O(2×2)/Ru(0001) surface with hcp-site O at 1/4 ML coverage, C atom (bonded to H, 2 C and Mg, and to Ru of the surface) of intact adsorbed MgCp2, coverage = 0.99/nm2 by PBEsol ΔSCF on r²SCAN+rVV10 geometries (remark: not checked against measurements; partly dissociated, with a bond stretched by over 18%) → core-level C 1s binding-energy shift (relative to C bonded to H, 2 C and Mg in gaseous MgCp2, after adding the adsorbate-free surface's work function) -0.80 eV